DFT results

Within HSE06@PBE, Li2SrNb2O7 in Cmcm (remark: doubtful: the cell may not be fully relaxed) is found to have a computed band gap E_g of 3.73 eV.